First-principles data

[ωB97M-V//r2SCAN+rVV10] trisilylamine adsorbed on Si(100)-(2×1), with one Cl on each dimer atom, not dissociated, surface concentration 0.85E14 cm-2 (remark: not checked against measurements): adsorption energy (negative if bound) = -0.40 eV
[HSE06-D3//r2SCAN+rVV10] HfCp2Cl2 adsorbed on amorphous SiO2 with 2.1 OSiMe3 and 2.1 OH per nm², not dissociated, surface concentration 0.69E14 cm-2 (remark: not checked against measurements; one small patch, and a learned potential made the glass; the surface is metastable, as it has a lower form): adsorption energy (negative if bound) = -1.09 eV